Crystal & Symmetry & Theory & c$_{44}$ [GPa] & Poisson's ratio (Hill) & Speed of sound (longitudinal, polycrystalline) [km/s] & Polycrystalline transverse sound velocity [km/s] & Debye characteristic temperature from elastic data [K] \\
\hline
hexagonal Ca$_{3}$SeC$_{3}$ & P$\bar{6}$m2, no. 187 & MACE-MPA-0 (machine-learned potential) & 34.09 & 0.287 & 5.951 & 3.250 & 403.9 \\
tetragonal Ti$_{4}$WRu$_{3}$ & P4/mmm, no. 123 & PET-MAD-S 1.6 (machine-learned potential) & 66.32 & 0.286 & 5.462 & 2.992 & 403.8 \\